Calculated properties

When Sn3S2Se4 (P3m1, No. 156) is calculated with LDA, the calculated E_g (direct) is 0.863 eV. When ordered Mg0.5Zn0.5O (Cm, No. 8) (+2% (100) biaxial strain, out-of-plane dimension fixed) is calculated with PET-MAD-S 1.6 (machine-learned potential), the strain energy E_s is 8.717 meV per atom and the average in-plane stress (tensile positive) is 5.702 GPa.